Computed values

* GaSe, 2D form: r²SCAN+D3(BJ) mean in-plane Young's modulus of the sheet 78.39 N/m
* Sn3Si7 (R3m), biaxially strained by +1.5% in the (0001) plane: MACE-MPA-0 (machine-learned potential) energy relative to the unstrained cell 4.647 meV/atom, mean in-plane stress, positive in tension 1.976 GPa
* Ir2TiHfSi4 (Pm): optB88-vdW (remark: doubtful: it includes the strain energy of another functional's geometry) energy of formation -0.41 eV per atom
* α-CsCl (Pm-3m), (111) plane strained biaxially by +1.5%, remaining dimensions unchanged: GGA-PBE computed smallest direct gap 4.901 eV [measured: unstrained CsCl (CsCl type, Pm-3m): band gap 8.3 eV (mostly low-temperature values)]